DFT results

VCr5 (Cmmm) / HSE06 (remark: doubtful: it includes the strain energy of another functional's geometry) / formation energy per atom 0.8 eV atom⁻¹
Nb4MnRuIr6 (C2/m) / PET-OMat-S (machine-learned potential) / formation energy per atom -0.5 eV atom⁻¹
Ba4SbI5 (C2/m) / PBEsol / formation energy per atom -1.8 eV atom⁻¹
BeZnGe2As4 (I-4) / GAM / formation energy per atom 0.0 eV atom⁻¹